{"compound": "α-cristobalite SiO2(101) with 4.9 single Si-OH groups per nm²", "system": "etch step (*O)2SiF2 + HF(g) → (*O)SiF3 + *OH (HF breaking the Si-O back bond; once the site has reacted with 1 HF), in-plane supercell area: 1.63 nm2", "method": "transition-state theory on r²SCAN+rVV10", "remark": "this method missed its lab check on barriers; a higher saddle may lie on the way", "log10 of the gas-surface reaction rate per open site in s⁻¹ at 1 Torr and 250 °C, gas phase as the initial state": -4.8, "log10 of the gas-surface reaction rate per open site in s⁻¹ at 1 Torr and 600 °C, gas phase as the initial state": -2.1, "log10 of the surface reaction rate constant in s⁻¹ at 25 °C, from the adsorbed state": -10.0, "log10 of the surface reaction rate constant in s⁻¹ at 250 °C, from the adsorbed state": -0.6, "log10 of the surface reaction rate constant in s⁻¹ at 600 °C, from the adsorbed state": 4.4}
{"compound": "Si(111), with one H on each top Si atom", "system": "etch step (*Si)Si(OH)3 + H2O(g) → *SiH + Si(OH)4(g) (H2O breaking the last Si-Si back bond; once the site has reacted with 2 H2O), 1.15 nm² cell", "method": "transition-state theory on r²SCAN+rVV10", "remark": "this method missed its lab check on barriers", "log10 of the elementary-step rate per free surface site in s⁻¹ from the gas at p = 1 Torr and T = 25 °C": -14.5, "log10 of the elementary-step rate per free surface site in s⁻¹ from the gas at p = 1 Torr and T = 250 °C": -7.8, "log10 of the elementary-step rate per free surface site in s⁻¹ from the gas at p = 1 Torr and T = 600 °C": -4.1, "log10 k (k in s⁻¹, reaction from the adsorbed state, 25 °C)": -11.8, "log10 k (k in s⁻¹, reaction from the adsorbed state, 250 °C)": -1.9, "log10 k (k in s⁻¹, reaction from the adsorbed state, 600 °C)": 3.4}